{"formula": "clean copper (110) surface", "case": "reaction Ru(tmm)(CO)3 → Ru(tmm)(CO)2* + CO* (Ru(tmm)(CO)3 = tricarbonyl(trimethylenemethane)ruthenium), cell footprint 1.08 nm²", "xc": "r2SCAN+rVV10", "remark": "not checked against measurements", "E(adsorbed products) − E(separated reactants), with the surface annealed [eV]": -2.37}
{"formula": "amorphous HfO2 surface bearing 6.7 OH groups per nm²", "case": "reaction O-H* + Hf(NMe2)4 → O-Hf(NMe2)3* + HNMe2 (Hf(NMe2)4 = tetrakis(dimethylamido)hafnium) at a full inhibitor layer of 1-octanethiol (bound by OctSH + OH* → C8H17S* + H2O; 4.2 per nm²), less one molecule per cell,, 10 Pa gas pressure, 1.19 nm² cell", "xc": "transition-state theory on ωB97M-V//r2SCAN+rVV10", "remark": "not checked against measurements; an unconfirmed saddle; one patch of a glass that a learned potential made; with estimated vibrations", "lg(k/s⁻¹) for the reaction starting from the adsorbed state, 250 °C": -8.1}
{"formula": "amorphous SiO2 after drying, with exposed, strained Si and a free OH coverage of 1.4 per nm²", "case": "bis(ethylbenzene)molybdenum adsorbed, cell footprint 1.45 nm²", "xc": "r2SCAN+rVV10", "remark": "one patch of a glass that a learned potential made; the slab has a lower form", "shift in the slab cell's dipole moment caused by adsorption (positive end towards vacuum counted as positive) [e Å]": 0.91, "vibrational zero-point term in the adsorption energy [eV]": 0.10, "harmonic ΔS of adsorption at 250 °C and 1 bar [J/(mol K)]": -212}
{"formula": "pristine (100) surface of TiN", "case": "reaction [C5H7O2]* + Mo(cht)(CO)3 → [C5H7O2]Mo(cht)(CO)2* + CO (Mo(cht)(CO)3 = tricarbonyl(cycloheptatriene)molybdenum) at a full inhibitor layer of acetylacetone (enol) (bound by Hacac → C5H7O2* + ½ H2; 3.4 per nm²), cell footprint 1.78 nm²", "xc": "optB88-vdW//r2SCAN+rVV10", "remark": "not checked against measurements; from a constrained structure, not a true saddle", "saddle-point energy relative to the isolated reactants [eV]": 4.60}
{"formula": "clean tungsten (110) surface", "case": "reaction [C4H9S]* + WOCl4 → Cl* + [C4H9S]WOCl3 at a full inhibitor layer of butanethiol (bound by BuSH → C4H9S* + ½ H2; 6.1 per nm²), less one molecule per cell,, 10 Pa gas pressure, 1.48 nm² cell", "xc": "transition-state theory on optB88-vdW//r2SCAN+rVV10", "remark": "not checked against measurements; from a constrained structure, not a true saddle; the adsorbed precursor is ionized, so this holds only at about one per cell; the reference layer relaxed to a lower form; the top may be a constrained point on the way into the layer; with estimated vibrations", "lg(k/s⁻¹) for the reaction starting from the adsorbed state, 400 °C": 5.9}
{"formula": "Ru(0001) with 1 ML of H in fcc hollow sites", "case": "reaction Ru(dmbd)(CO)3 → Ru(CO)3* + dmbd* (Ru(dmbd)(CO)3 = tricarbonyl(2,3-dimethylbutadiene)ruthenium), cell footprint 1.01 nm²", "xc": "r2SCAN+rVV10", "remark": "not checked against measurements", "E(adsorbed products) − E(separated reactants) [eV]": -0.73}
{"formula": "amorphous Si3N4 with 4.3 NH2 and 4.3 NH per nm²", "case": "reaction C8H18O3P* + H2O → OctPO3H2 + OH* at a full inhibitor layer of octylphosphonic acid (bound by OctPO3H2 + NH2* → PC8H18O3* + NH3; 4.3 per nm²), 1.16 nm² cell, gas at 10 Pa", "xc": "transition-state theory on HSE06-D3(BJ)//r2SCAN+rVV10", "remark": "r2SCAN+rVV10 missed its lab check on layers' densities and losses; its edge-sharing tetrahedra may be unusually reactive; one patch of a glass that a learned potential made; the slab has a lower form", "log10(r_net / s⁻¹) per site at 150 °C, competing reactions neglected": -14.2, "log10(r_net / s⁻¹) per site at 250 °C, competing reactions neglected": -9.7, "log10(r_net / s⁻¹) per site at 350 °C, competing reactions neglected": -7.7, "log10(r_net / s⁻¹) per site at 450 °C, competing reactions neglected": -6.4}
{"formula": "disordered RuO2 layer on Ru(0001), with 3.8 OH per nm² (a model of ruthenium's native oxide), carrying the product of MoCl5 → MoCl4* + Cl*", "case": "reaction MoCl4* + H2 → MoHCl3* + HCl, cell footprint 1.57 nm²", "xc": "r2SCAN+rVV10", "remark": "not checked against measurements; one patch of a glass that a learned potential made; the precursor's own reaction is doubtful", "E(adsorbed products) − E(separated reactants) [eV]": 0.76, "reaction energy to the fully separated products, referenced to the separated reactants [eV]": 1.53, "ΔE_des (gaseous product) [eV]": 0.77}